At the r²SCAN+rVV10 level, HfH2S (#164) shows a bulk modulus B0 of 59 GPa.

At the DD-r²SCANH with spin-orbit coupling level, CuIn5S8 (F-43m) shows a bandgap difference (lowest direct − fundamental, DD-r2SCANH) of 0.07 eV.

According to r²SCAN, InNi4Sc (#216) has a formation energy per atom of -0.40 eV per atom.

At the TASK level, BeCd4Te5 (#82) shows a calculated band-gap energy of 2.34 eV.

According to r²SCAN, Sc2GeAs (#63) has an rms electron velocity at the Fermi level of 4.52 10⁵ m/s, an a-axis plasma frequency of 2.17 eV, a ħω_p,b of 2.42 eV and a plasma frequency ωp along c of 3.84 eV.

According to r²SCAN, for one domain at 0 K, AlCdAsSe (#29) has a magnitude of the longitudinal piezoelectric coefficient d33 along c of 1.8 pC/N.

According to r²SCAN, Cu2ZnIn2S5 (C2221) has a formation energy per atom of -0.71 eV per atom.

According to linear response in PBEsol, with spin-orbit coupling, In5Pd6Ba3 (#71) has an electron-phonon coupling strength (SOC included) of 0.47.

At the HSEsol, of the electrons alone, at long wavelengths level, AgAlTeS (Cc) shows a Δn of 0.082 and a real part of the refractive index of 2.522.

According to r²SCAN, AlGe (#2) has a G of 43 GPa and an E-modulus of 106 GPa.

At the an optimally tuned hybrid with spin-orbit coupling level, Ga3In2As3S3 (#25) shows a calculated band-gap energy of 1.98 eV.

According to phonons alone in r²SCAN, at 300 K, GaCaLi4 (#74) (remark: relaxed again into space group Imma) has a mean free path of conduction electrons at 300 K with the r2SCAN meta-GGA of 5.9 nm.

At the Boltzmann equation in r²SCAN level, Be3ZnSe4 (#160) shows a proportion of κL due to wave-like phonon tunnelling at 300 K (Boltzmann equation, r2SCAN) of 0.88 %, a max/min LTC anisotropy at 300 K (DFT-r2SCAN + BTE) of 1.74, a lowest principal lattice thermal conductivity at 300 K from the phonon Boltzmann equation with r2SCAN force constants of 18.28 W/mK, a mean relative phonon linewidth at 300 K (BTE, r2SCAN) of 0.48 % and an avg. lattice thermal conductivity (LTC) at 300 K with the r2SCAN meta-GGA of 27.3 W/mK.

At the revTPSS level, MnPt (P4/mmm) shows a crystallographic density Dx of 14.69 g/cc and a density of states at the Fermi level of 0.11 per eV per atom.

At the HSE level, SrAl2S4 (R-3m) shows a calculated lowest direct bandgap of 2.48 eV and a bandgap calculated with spin–orbit coupling (SOC) of 2.44 eV.

At the Kwant, on bands from HSE06 with spin-orbit coupling level, CuRb3Se2 (#167) (remark: or less) shows a peak forward tunneling current density of -6 log₁₀ of A/cm².